1. Ba2Sr5Mg (Pbam, orthorhombic): r²SCAN net magnetization 0.01 μB per atom
2. Ti8MnGa2 (Immm, orthorhombic): r²SCAN net magnetization 0.00 μB per atom
3. HfMnCo2 (Fm-3m, cubic): r²SCAN net magnetization 1.28 μB per atom
4. Hf3Mn2Fe7 (R-3m): r²SCAN net magnetization 0.00 μB per atom
5. AgCoF3 (C2/m, monoclinic): r2SCAN+U net magnetization 0.00 μB per atom
6. Na2LiPuCl6 (R3, rhombohedral): r2SCAN+rVV10 net magnetization 0.50 μB per atom
7. CeCo2Br8 (C2/c, monoclinic): r2SCAN+U+rVV10 net magnetization 0.00 μB per atom
8. Mn3AlC (Pm-3m, cubic): r²SCAN net magnetization 0.00 μB per atom [lab value: saturation moment per atom 0.756 μB]
9. CaCu3Ge4O12 (Im-3, cubic): r²SCAN net magnetization 0.15 μB per atom
10. C14H20MnN2O14 (P-1): r2SCAN+U+rVV10 net magnetization 0.10 μB per atom
11. C20H30F6FeP (C2/m, monoclinic): r2SCAN+rVV10 net magnetization 0.02 μB per atom
12. AgF2 (argentic fluoride) (Immm, orthorhombic): r2SCAN+rVV10 net magnetization 0.00 μB per atom